With PBE, we obtain for a neutral Sn vacancy defect (site 1 of 3) in Sn3GeO8 in Pmmm, No. 47 (24-atom cell, from the pure elements) (remark: doubtful: it includes the strain energy of another functional's geometry) a defect formation energy of 11.51 eV.
With PBE, we obtain for the Ti4VCN4 (0 0 1) surface in Immm, No. 71 (22.3 Å film) (remark: doubtful: it includes the strain energy of another functional's geometry) a specific surface energy of 2.69 J/m².